formula  space group  system  functional  result
Cu3In2AlO6  C2/m  +3% biaxial strain in the (001) plane, other dimensions held  PBEsol  ⟨dNN⟩ 1.936 angstrom; minimum distance from Al to its nearest neighbors 1.920 angstrom; maximum first-shell Al–neighbour separation r_max 2.060 angstrom
GeSc2Se2Te2  P1  -  PET-OMAD-S (machine-learned potential)  bulk modulus 48 GPa